Calculated properties

* monoclinic Ca7MnSn4Se16 (#12): HSEsol computed band-gap energy 1.15 eV
* inverse trirutile Cr2TeO6: HSE06 hybrid DFT computed band-gap energy 3.63 eV
* rhombohedral Sm2SnI2 (#166): HSE06 hybrid DFT (remark: 4f levels left out) computed band-gap energy 0.21 eV
* α-La2W2O9: G0W0 with spin-orbit coupling computed band-gap energy 4.85 eV
* rhombohedral MgSbO3 (#146): HSE06 hybrid DFT computed band-gap energy 3.03 eV
* zinc-blende beryllium selenide: HSE06 hybrid DFT computed band-gap energy 3.47 eV [expt.: band gap = 4.2 eV]
* trigonal Mn2Ru3Ga4 (#164): r2SCAN meta-GGA computed band-gap energy 0.00 eV
* tetragonal CrTiNbO6 (#102): r²SCAN+U computed band-gap energy 2.10 eV